Compound & Case & Functional & Remark & Result \\
\hline
amorphous HfO$_2$ with 6.7 OH/nm² & reaction HfCl4 → HfCl3* + Cl* at a full inhibitor layer of butyl(dimethylamino)dimethylsilane (bound by SiMe2(nBu)(NMe2) + H* → SiC6H15* + C2H7N; 2.5 per nm²), less one molecule per cell,, slab cell with a surface area of 1.19 nm² & optB88-vdW//r2SCAN+rVV10 & not checked against measurements; one patch of a glass that a learned potential made & reaction energy (from the separated reactants to the adsorbed products) -1.12 eV \\
TiN (100), bare & reaction RuCpEt(CO)2 → Ru(C5H5)Et(CO)* + CO* (RuCpEt(CO)2 = dicarbonyl(cyclopentadienyl)(ethyl)ruthenium), slab cell with a surface area of 1.16 nm² & optB88-vdW//r2SCAN+rVV10 & not checked against measurements & reaction energy (from the separated reactants to the adsorbed products, with the surface annealed) -1.13 eV \\
amorphous SiO$_2$ with 4.1 OH/nm² & reaction O-[C4H12NSi]* + Mo(NMe2)4 → O-Mo(NMe2)3* + [C4H12NSi]NMe2 (Mo(NMe2)4 = tetrakis(dimethylamido)molybdenum) at a full inhibitor layer of bis(dimethylamino)dimethylsilane (bound by SiMe2(NMe2)2 + H* → SiC4H12N* + C2H7N; 2.1 per nm²), slab cell with a surface area of 1.45 nm² & rev-vdW-DF2//r2SCAN+rVV10 & not checked against measurements; one patch of a glass that a learned potential made; the slab has a lower form & reaction energy (from the separated reactants to the separated products) 0.41 eV \\
clean (111) facet of Cu & reaction Ru(tmm)(CO)3 → Ru(tmm)(CO)2* + CO* (Ru(tmm)(CO)3 = tricarbonyl(trimethylenemethane)ruthenium) at a full inhibitor layer of butanoic acid (bound by nPrCOOH → C4H7O2* + ½ H2; 6.1 per nm²), slab cell with a surface area of 1.48 nm² & r2SCAN+rVV10 & not checked against measurements; a product has no bond to the surface, and might desorb; a surface atom is drawn up, over an unknown barrier; the inhibitors move aside, over an unknown barrier & reaction energy (from the separated reactants to the adsorbed products) 2.52 eV \\